Simulation summary

According to r2SCAN+U+rVV10, MnInCl6 (space group No. 5) has a quadrupole coupling size (In) of 73.6 MHz and a highest NQR line (In) of 12.1 MHz.
At the r2SCAN+U level, dicobalt trisulfate (Co2(SO4)3) (space group No. 167) shows a quadrupole coupling size (S) of 2.33 MHz and a highest NQR line (S) of 1.17 MHz.
At the r2SCAN meta-GGA level, BaTiSeS2 (space group C2221) shows a quadrupole coupling size (S) of 6.33 MHz and a highest NQR line (S) of 3.17 MHz.